Computed values

At the DFT-r2SCAN level, an In atom (bonded to 5 O; to 6 O without the defect; 3.64 Å from the defect) at interstitial H (charge +1; as a hydroxyl; nearest metals Zn at 2.3 Å, In at 2.5 Å, In at 2.6 Å, Ga at 2.8 Å and Zn at 3.0 Å) in amorphous InGaZnO4 (remark: such values missed their lab check, which had only other elements; a learned potential made the glass) shows a quadrupole coupling C_Q of ¹¹⁵In of 284 MHz and a field-gradient asymmetry η of 0.26.